First-principles data

| Crystal | System | Theory | Remark | Peak retarding force on the leaving fragment [eV/Å] | Δz of the departing fragment at the maximum restoring force [angstrom] |
|---|---|---|---|---|---|
| hydroxylated monoclinic HfO2(001), with 7.6 bridging OH per nm², then modified (added HF: 5.7 per nm²) | recoil ejection of HfF from the surface, single-trajectory MD, 13.02 eV recoil of the whole HfF group along the outward surface normal, 5 Hf-O and 1 Hf-F bonds to the surface, Hf 1.93 Å below the highest atom, 1.06 nm² cell, 0 K, departing fragment including ligands taken along by the kicked atoms and excluding any that broke off | r2SCAN molecular dynamics | may be off, as the trajectory didn't conserve energy well | 5.71 | 0.56 |
| oxygen-modified germanium (100) (starting surface: clean, p(2×2) asymmetric dimers, amount added: 18.8 atoms/nm²) | recoil ejection of GeO from the surface, kick along the outward normal to the group GeO as a whole with ligands that it shared with its neighbours, which has 3 Ge-O and 1 O-Ge bonds to the surface and whose Ge lies 1.11 Å below the highest atom, 1.28 nm² cell at 0 K, one trajectory after a recoil of 18.21 eV, the departing fragment being the kicked atoms with any ligands that hung on them, less any that have broken away | r2SCAN molecular dynamics | - | 6.49 | 1.28 |
| rearranged form of amorphous InGaZnO4 with OH | recoil ejection of Zn from the surface, kick along the outward normal to the Zn atom, which has 4 Zn-O bonds to the surface and lies 1.66 Å below the highest atom, 1.16 nm² cell at 0 K, one trajectory after a recoil of 14.99 eV, the departing fragment being the kicked atoms with any ligands that hung on them, less any that have broken away | r2SCAN molecular dynamics | a learned potential made the glass | 4.58 | 2.58 |
| α-cristobalite SiO2(101) with 4.9 F per nm², then modified (O replaced by 2 F: 3.7 per nm²) | recoil ejection of SiF3 from the surface, kick along the outward normal to the group SiF3 as a whole, which has 1 Si-O bond to the surface and whose Si lies 1.02 Å below the highest atom, 1.63 nm² cell at 0 K, one trajectory after a recoil of 10.96 eV, the departing fragment being the kicked atoms with any ligands that hung on them, less any that have broken away | r2SCAN molecular dynamics | - | 6.23 | 1.43 |